Simulation summary

| compound | space group | case | method | remark | result |
|---|---|---|---|---|---|
| Na5AgF6 | P2/m, #10 | uniaxially strained by +2.4% along [100] | DFT (LDA) | doubtful | direction-averaged hole mass m_h (harmonic mean) 8.927 m_e |
| Cd4HfSnO8 | P2/m, #10 | - | mBJ | doubtful | direction-averaged hole mass m_h (harmonic mean) 1.753 m_e |
| ZrGeSi2O8 | P3, #143 | - | GLLB-SC | doubtful | direction-averaged hole mass m_h (harmonic mean) 3.441 m_e |
| NaAgFBr | R3m, #160 | - | DFT-PBEsol | doubtful | direction-averaged hole mass m_h (harmonic mean) 1.056 m_e |
| Ca2TiPbO6 | Fm-3m | - | DFT-PBE | doubtful | direction-averaged hole mass m_h (harmonic mean) 1.195 m_e |
| In5AlP4As2 | Cm | - | PBE+D3(BJ) | - | direction-averaged hole mass m_h (harmonic mean) 0.112 m_e |
| LaYAl2O6 | R32, #155 | uniaxially strained by +2.4% along [11-20] | r2SCAN+D3(BJ) | doubtful: the cells may differ in a second way, such as a distortion that only some of them made, so their differences needn't come from the stated change | direction-averaged hole mass m_h (harmonic mean) 1.084 m_e; total energy per atom referenced to zero strain 5.614 meV atom⁻¹ |
| SnSiO4 | P-6m2, #187 | - | r2SCAN+D3(BJ) | doubtful | direction-averaged hole mass m_h (harmonic mean) 5.255 m_e |
| Pb4Cd4S7Se | Cm | - | DFT (LDA) | doubtful | direction-averaged hole mass m_h (harmonic mean) 0.513 m_e |
| Hf4Sn2SiGeO16 | P-4m2 | - | DFT-PBEsol | - | direction-averaged hole mass m_h (harmonic mean) 1.470 m_e |
| InGa4AlAs6 | Cm | - | DFT-PBEsol | - | direction-averaged hole mass m_h (harmonic mean) 0.084 m_e |
| Sr2HfTiO6 | I4/m | - | DFT (LDA) | - | direction-averaged hole mass m_h (harmonic mean) 1.962 m_e |